First-principles data

| formula | space group | case | theory | result |
|---|---|---|---|---|
| Pb2CdTe3 | P-3m1 | - | r2SCAN+rVV10 | formation energy from the elements -0.45 eV/atom |
| Cs2VCl4Br2 | I4/mmm | (101) surface, 11.9 Å film | DFT (PBEsol) | density of states N(E) averaged over approximately EF ± 0.2 eV 0.826 states/eV per atom; spin polarisation in the vicinity of the Fermi level 100 %; maximum local spin moment 0.972 Bohr magnetons |